First-principles data

compound & space group & case & method & result \\
\hline
MgCdZn2O4 & No. 121 & - & r²SCAN & theoretical lowest direct bandgap 1.33 eV \\
ScTi2N & No. 65 & - & PBEsol & elastic shear modulus 72 GPa; Young's modulus 181 GPa \\
Cu6TaNbS8 & No. 115 & - & r²SCAN & elastic shear modulus 27 GPa; Young's modulus 67 GPa \\
Na6WN4 & No. 137 & - & r²SCAN & magnetization M 0.00 Bohr magnetons per atom \\
Ag2MgGeO4 & No. 82 & - & HSE06 & theoretical lowest direct bandgap 2.19 eV \\
orthorhombic LaScO3 & Pnma & (100) surface & the study of adsorption in HSE06+D4 (starting from r²SCAN's structures) & E_ads(F) from HSE06+D4 0.324 eV \\
SrSnTeO6 & No. 149 & - & HSE06 & theoretical lowest direct bandgap 4.72 eV; theoretical Eg (with SOC) 4.59 eV \\
PbZrO4 & No. 13 & - & HSE06 & theoretical band gap 3.31 eV \\